β-Si3N4(0001) with 6.0 OH and 6.0 NH per nm², reaction O-H* + HfCp2Me2 → O-Hf(C5H5)Me2* + CpH (HfCp2Me2 = bis(cyclopentadienyl)dimethylhafnium), 1.50 nm² cell
functional: optB88-vdW//r²SCAN+rVV10
remark: not checked against measurements; the slab has a lower form
reaction energy (from the separated reactants to the adsorbed products): -1.00 eV
reaction energy (from the separated reactants to the separated products): -0.58 eV
desorption energy of the gaseous product: 0.42 eV

the reaction cyclo[C(CHCH3)CHCHCHCH]* + O* → cyclo[C(CHCH2)CHCHCHCH]* + OH* on Ir(211)
functional: rev-vdW-DF2
remark: not checked against measurements
reaction energy (each species adsorbed separately): -0.28 eV

*Ru(CH₃)Cl₃ + *H → *RuCl₃ + *CH₄ on Ru(0001)
functional: rev-vdW-DF2
remark: this method puts whole depositions too far uphill
reaction energy (each species adsorbed separately): 0.57 eV

bare tungsten(110), reaction OctPO3H2 → C8H18O3P* + H* (by C-H scission; OctPO3H2 = octylphosphonic acid), simulation cell cross-section 1.48 nm²
functional: r²SCAN+rVV10
remark: not checked against measurements
reaction energy (from the separated reactants to the adsorbed products, with the surface annealed): -2.96 eV

amorphous HfO₂ with 6.7 OH per 100 Å² of surface, reaction [C4H9S]* + MoO2Cl2 → Cl* + [C4H9S]MoO2Cl at a full inhibitor layer of butanethiol (bound by BuSH + OH* → C4H9S* + H2O; 3.3 per nm²), simulation cell cross-section 1.19 nm²
functional: HSE06-D3(BJ)//r²SCAN+rVV10
remark: not checked against measurements; one patch of a glass that a learned potential made; the separated products may be too high
reaction energy (from the separated reactants to the separated products): -0.23 eV

the reaction C2H2* → 2 CH* on Al-terminated γ-TiAl(110)
functional: optB88-vdW//rev-vdW-DF2
remark: not checked against measurements
reaction energy (each species adsorbed separately): -0.49 eV

m-ZrO₂(1̄11) hydroxylated with 4.5 bridging OH nm⁻², reaction [C2H3O2]* + MoO2Cl2 → Cl* + [C2H3O2]MoO2Cl* at a full inhibitor layer of acetic acid (bound by AcOH + OH* → C2H3O2* + H2O; 4.5 per nm²), less one molecule per cell,, simulation cell cross-section 1.33 nm²
functional: HSE06-D3(BJ)//r²SCAN+rVV10
remark: not checked against measurements; in the adsorbed product the ligand only bridges to the surface
reaction energy (from the separated reactants to the adsorbed products): -0.79 eV

otherwise H-covered Ge(110), reaction SiH3* → SiH* + H2(g) (elimination from an adsorbed fragment; the group's H leaves with one of its own H atoms) at two bonded surface atoms (Ge-SiH3 and Ge-H), 1.36 nm² cell
functional: rev-vdW-DF2//r²SCAN+rVV10
remark: not checked against measurements
reaction energy (to the separated products): 1.60 eV
reaction energy (to the adsorbed products, before desorption): 1.55 eV
desorption energy of the gaseous product: 0.05 eV

H atom transfer from adsorbed RuHF₄ to the Al-terminated RuAl(100) surface, leaving RuF₄*
functional: optB88-vdW//rev-vdW-DF2
remark: this method puts whole depositions too far uphill
reaction energy (each species adsorbed separately): -0.28 eV

clean Si(001)-2×1 whose outermost atomic layer is Ge, reaction P (second layer) + Ge (top layer) → P (top layer) + Ge (second layer) (direct exchange between the top two layers; the two bonded atoms swap places directly, with no adatom or vacancy to help), periodic surface cell, 2.36 nm²
functional: r²SCAN+rVV10
remark: not checked against measurements
reaction energy: -0.17 eV

Cu₂O(100) model of the Cu native oxide, with 5.6 bridging OH sites per nm², reaction O-H* + Hf(NEtMe)4 → O-Hf(NEtMe)3* + HNEtMe (Hf(NEtMe)4 = tetrakis(ethylmethylamido)hafnium), simulation cell cross-section 1.43 nm²
functional: rev-vdW-DF2//r²SCAN+rVV10
remark: not checked against measurements
reaction energy (from the separated reactants to the adsorbed products): -2.00 eV
reaction energy (from the separated reactants to the separated products): -1.56 eV
desorption energy of the gaseous product: 0.43 eV

bare molybdenum(110), reaction Mo(NMe2)4 → Mo(NMe2)3* + NMe2* (Mo(NMe2)4 = tetrakis(dimethylamido)molybdenum) at a full inhibitor layer of acetylacetone (enol) (bound by Hacac → C5H7O2* + ½ H2; 3.3 per nm²), less one molecule per cell,, simulation cell cross-section 1.54 nm²
functional: r²SCAN+rVV10
remark: not checked against measurements; a product has no bond to the surface, and might desorb
reaction energy (from the separated reactants to the adsorbed products): -0.12 eV

*N₂H₄ + *F → *NH₂NH + *HF on Rh(111)
functional: RPBE//rev-vdW-DF2
remark: not checked against measurements
reaction energy (each species adsorbed separately): -0.42 eV

conversion of acac* and O* into CH₃C(O)CHC(CH₂)O* and OH* over Cu(111), acac: acetylacetonate
functional: r²SCAN+rVV10//rev-vdW-DF2
remark: not checked against measurements
reaction energy (each species adsorbed separately): -0.32 eV

surface reaction Al(iPr-amd)I2(ads) → AlI₂(ads) + iPr-amd(ads) on CoAl(110) (Al/Co termination), iPr-amd: N,N'-diisopropylacetamidinate
functional: r²SCAN+rVV10//rev-vdW-DF2
remark: this method puts whole depositions too far uphill; an adsorbate has partly split; a bond is so stretched that an adsorbate may be little more than its pieces; the slab's lower magnetic state isn't used
reaction energy (each species adsorbed separately): 0.82 eV

reaction CHC* → CH* + C* on Si-terminated TiSi(210) (axes b < c < a)
functional: RPBE//rev-vdW-DF2
remark: not checked against measurements; the surface itself rearranges
reaction energy (each species adsorbed separately): 0.68 eV